subsurface B interstitial at the Si-terminated (112) surface of tetragonal MoSi2, 1.2 boron atoms per nm², in the most stable of the sites lying 2.15 to 4.3 Å under the surface; rev-vdW-DF2; signed vertical distance of B above the clean slab's top atoms: -2.94 Å; closest boron–silicon contact distance: 2.00 Å; closest boron–molybdenum contact distance: 2.40 Å; Bader charge on B: -1.71 e
B in place of one Al atom in the top plane of the Al-terminated RuAl(100) surface; rev-vdW-DF2 (remark: run without spin, though it may be magnetic); signed vertical distance of B above the clean slab's top atoms: -0.70 Å; B offset from the lattice site: 0.70 Å; closest boron–ruthenium contact distance: 2.11 Å; closest boron–aluminum contact distance: 2.24 Å; Bader charge on B: -0.23 e; maximum host-atom displacement Δr_max: 0.12 Å
Si-terminated NiSi2(111) with one Si atom in the surface plane replaced by B; rev-vdW-DF2; signed vertical distance of B above the clean slab's top atoms: -0.57 Å; B offset from the lattice site: 0.57 Å; closest boron–nickel contact distance: 2.16 Å; closest boron–silicon contact distance: 2.35 Å; Bader charge on B: -0.27 e; maximum host-atom displacement Δr_max: 0.07 Å
B in place of one Nb atom 4.6 Å below the Nb(110) surface; rev-vdW-DF2; signed vertical distance of B above the clean slab's top atoms: -4.43 Å; B offset from the lattice site: 0.15 Å; closest boron–niobium contact distance: 2.60 Å; Bader charge on B: -1.09 e; maximum host-atom displacement Δr_max: 0.15 Å
B substituting for one Ir atom in the first layer of the Ir(100) surface, B moves off-site on relaxation; rev-vdW-DF2 (remark: the real surface reconstructs, unlike this one); signed vertical distance of B above the clean slab's top atoms: 0.43 Å; B offset from the lattice site: 1.96 Å; closest boron–iridium contact distance: 2.03 Å; Bader charge on B: 0.30 e; maximum host-atom displacement Δr_max: 0.14 Å
B substituting for one W atom at a depth of 1.2 Å in Si-terminated tetragonal WSi2(112), B moves off-site on relaxation; rev-vdW-DF2 (remark: metastable, as a structure with a displaced host atom lies lower); signed vertical distance of B above the clean slab's top atoms: -1.93 Å; B offset from the lattice site: 1.18 Å; closest boron–silicon contact distance: 2.02 Å; closest boron–tungsten contact distance: 2.29 Å; Bader charge on B: -1.39 e; maximum host-atom displacement Δr_max: 0.67 Å
B in place of one Si atom 5.1 Å below the Si/Ti-terminated Ti5Si3(0001) surface; rev-vdW-DF2; signed vertical distance of B above the clean slab's top atoms: -5.17 Å; B offset from the lattice site: 0.10 Å; closest boron–titanium contact distance: 2.40 Å; Bader charge on B: -1.72 e; maximum host-atom displacement Δr_max: 0.14 Å
B in place of one Ni atom 3.4 Å below the ferromagnetic Ni(100) surface; rev-vdW-DF2; signed vertical distance of B above the clean slab's top atoms: -3.54 Å; B offset from the lattice site: 0.43 Å; closest boron–nickel contact distance: 2.12 Å; Bader charge on B: -0.10 e; change in the slab's magnetic moment: -2.2 μB; maximum host-atom displacement Δr_max: 0.12 Å
single B-for-Ni substitution 3.3 Å under the mixed Ni–Si termination of NiSi(010), cell edges b₀ < a₀ < c₀; rev-vdW-DF2 (remark: metastable, as the impurity lies lower away from the site); signed vertical distance of B above the clean slab's top atoms: -3.28 Å; B offset from the lattice site: 0.75 Å; closest boron–silicon contact distance: 2.01 Å; closest boron–nickel contact distance: 2.08 Å; Bader charge on B: -1.48 e; maximum host-atom displacement Δr_max: 0.29 Å
B absorbed interstitially just under the (110) surface of Mo, 1.8 boron atoms per nm², in the most stable of the sites lying 2.15 to 4.3 Å under the surface; rev-vdW-DF2; signed vertical distance of B above the clean slab's top atoms: -3.19 Å; closest boron–molybdenum contact distance: 2.01 Å; Bader charge on B: -0.90 e
one B-for-Si substitution 3.1 Å deep in C54-type TiSi2(111) with Si termination, shortest axis a, longest axis c, boron relaxes out of the lattice site; rev-vdW-DF2 (remark: the clean surface is partly reconstructed); signed vertical distance of B above the clean slab's top atoms: -2.45 Å; B offset from the lattice site: 1.24 Å; closest boron–silicon contact distance: 2.04 Å; closest boron–titanium contact distance: 2.44 Å; Bader charge on B: -1.44 e; maximum host-atom displacement Δr_max: 0.26 Å
one boron atom replacing a host atom in the outermost atomic plane of the stepped (10-15) face of ruthenium; rev-vdW-DF2; signed vertical distance of B above the clean slab's top atoms: -0.54 Å; B offset from the lattice site: 0.54 Å; closest boron–ruthenium contact distance: 2.08 Å; Bader charge on B: -0.17 e; maximum host-atom displacement Δr_max: 0.08 Å